Simulation summary

NaUO₅B [Pbcm, no. 57]; r2SCAN; r2SCAN gap without the coupling: 2.28 eV
C4H4O4 [Pc]; r2SCAN; r2SCAN gap without the coupling: 3.17 eV
HfNa₅As₃ [P2₁/c, no. 14]; r2SCAN; r2SCAN gap without the coupling: 1.22 eV
RbCsGeI₄ [I4mm, no. 107]; r2SCAN; r2SCAN gap without the coupling: 1.02 eV
GeS [P2₁/m, no. 11]; r2SCAN; r2SCAN gap without the coupling: 0.23 eV [lab value: GeS (orthorhombic): band gap = 1.6 eV (indirect)]
Na3AgHf2Se6 [C2/m]; r2SCAN; r2SCAN gap without the coupling: 1.54 eV
La3O4Br [Cmcm]; r2SCAN; r2SCAN gap without the coupling: 4.39 eV
TaCa₂K₃O₆ [C2/m, no. 12]; r2SCAN; r2SCAN gap without the coupling: 4.56 eV
Ca₄N₂Te [Cmcm, no. 63]; r2SCAN; r2SCAN gap without the coupling: 1.08 eV
RbKSnCl4 [I4mm]; r2SCAN; r2SCAN gap without the coupling: 1.66 eV
Ga₂PbO₅ [Cmcm, no. 63]; r2SCAN; r2SCAN gap without the coupling: 1.35 eV
Ba3Ir2H12 [P-3m1]; r2SCAN; r2SCAN gap without the coupling: 3.51 eV